| crystal | symmetry | case | theory | remark | result | observed |
|---|---|---|---|---|---|---|
| Pb4Se2TeS | Cm | - | optB86b-vdW | doubtful: it includes the strain energy of another functional's geometry | E_f -0.54 eV/atom | - |
| Y3AgAl5 | P-62m | - | PET-MAD-S 1.6 (machine-learned potential) | - | mean atomic volume 21.1 Å3/atom | - |
| Ti6ZnGa | Pm-3 | - | HSE | - | mean density of states in a window of roughly ±0.2 eV centred on E_F 0.593 states/eV per atom; Voigt–Reuss–Hill shear modulus 76.90 GPa; Young's modulus (Voigt–Reuss–Hill average) 190.3 GPa; C11 232.5 GPa; C12 64.82 GPa; C44 72.59 GPa | - |
| Al2O3 | R3m | +3% biaxial strain in the (0001) plane | GLLB-SC | - | calculated band gap 6.76 eV | unstrained Al2O3 (phase not stated): band gap 8.8 eV (approximate) |
| Cs2TiSe3 | Cmcm | - | GGA-PBEsol | - | lowest zone-center optical phonon frequency (negative if imaginary) 32.22 cm⁻¹ | - |
| Ti2C | P-31m | - | GGA-PBEsol | - | mean density of states in a window of roughly ±0.2 eV centred on E_F 0.992 states/eV per atom | - |
| Lu2C3N6 | R-3c | on the lattice of Sc2C3N6 | HSE | - | calculated smallest direct gap 5.452 eV | - |
| NbMoCuAl5 | Pmm2 | - | GGA-PBEsol | - | bulk modulus B 144 GPa | - |